Computed values

Compound & System & Functional & Remark & Reaction energy to the adsorbed products, relative to the separated reactants [eV] \\
\hline
clean TiN(100) & reaction toluidine → C7H8N* + H* (by N-H scission, with the H going to the surface's N; toluidine = p-toluidine), 1.16 nm² cell & optB88-vdW//r2SCAN+rVV10 & not checked against measurements & -0.71 \\